wurtzite GaN (P63mc), Ge on Ga's site next to Li on Ga's site, charge +1, spin 1, about C1 symmetry, nucleus: Ga with 4 N at 1.92 to 1.96 Å, 1.94 Å from the atom with the most spin | PBEsol on HSE06 geometries | quadrupole coupling eQVzz/h of ⁶⁹Ga -12.4 MHz | net spin on the atom (in its Voronoi cell) -0.001 electrons